Crystal	Symmetry	Method	Remark	Mixing energy relative to Li2S and Na2S in the Pnma structure [meV/atom]
ordered Na1.25Li0.75S	Pm	BEEF-vdW	doubtful: the cell and its end members may not have kept one structure	3.832